formula	system	method	remark	result
2H-WS₂ (space group P63/mmc) with Mo replacing 4.17% of the W atoms (7.7×10²⁰ cm⁻³)	bulk layered crystal, periodic array of neutral dopants, at the undoped r2SCAN+rVV10 lattice, no spin-orbit coupling	HSE06 on r²SCAN+rVV10 geometries	not checked against measurements	energy of the conduction valley at 0.25 of the way from K to H relative to the band edge (undoped host) 0.122 eV; change on doping in the energy of the conduction valley at 0.25 of the way from K to H relative to the band edge 0.011 eV
2H-WSe₂ (space group P63/mmc) with Br replacing 1% of the Se atoms (3.2×10²⁰ cm⁻³)	bulk layered crystal, periodic array of neutral dopants, at the undoped r2SCAN+rVV10 lattice, no spin-orbit coupling	LAK on r²SCAN+rVV10 geometries	not checked against measurements	energy of the conduction valley at 0.25 of the way from K to H relative to the band edge (undoped host) 0.260 eV; change on doping in the energy of the conduction valley at 0.25 of the way from K to H relative to the band edge 0.020 eV; depth of the valence valley at K below the valence band edge (undoped host) 0.223 eV; change on doping in the depth of the valence valley at K below the valence band edge -0.006 eV
2H-MoSe₂ (space group P63/mmc) with N replacing 1% of the Se atoms (3.2×10²⁰ cm⁻³)	bulk layered crystal, periodic array of neutral dopants, at the undoped r2SCAN+rVV10 lattice, no spin-orbit coupling	TASK on r²SCAN+rVV10 geometries	not checked against measurements; its carriers are neither clearly free nor bound	energy of the conduction valley at 0.25 of the way from K to H relative to the band edge (undoped host) 0.033 eV; change on doping in the energy of the conduction valley at 0.25 of the way from K to H relative to the band edge -0.047 eV; depth of the valence valley at K below the valence band edge (undoped host) 0.329 eV